Computed values

Compound; System; Functional; Remark; Activation energy (E_a) relative to the adsorbed reactant state [eV]; Transition-state energy relative to the gas-phase reactant [eV]
reaction Ru(dmbd)(CO)3* → Ru(CO)3* + dmbd* on Ru(0001) precovered with 5.0 O per nm²; 1.59 nm² cell, dmbd: 2,3-dimethylbutadiene; optB88-vdW//rev-vdW-DF2; "the same calculation in rev-vdW-DF2 missed its lab check on clean surfaces' barriers; the layer rearranges into a higher form than its reference, and a lower one may exist; a lower path may have been missed; only an estimate, as no saddle converged; further bonds break past the saddle"; 2.11; -0.65